First-principles data

Q: What does PBEsol give for the (10-10) surface plane of In6PSb5 (P-3m1, no. 164) (slab thickness = 7.3 Å)?
A: The N(E) within ~0.2 eV of EF is 0.356 states/eV per atom.